DFT (r2SCAN) predicts that Bi-doped Σ7 (321)[-111] symmetric tilt grain boundary in fcc Cu (Cu substitutional site, 0.7 Å off the boundary plane, 1 solute/0.96 nm²) (remark: this method missed its lab check) has a segregation energy relative to a substitutional site in bulk Cu (negative = favorable segregation) of -0.69 eV.